DFT results

Cs2PdPt2Se4 [Fmmm] | r2SCAN | mean distance from Pt to its 4 nearest neighbours: 2.474 Å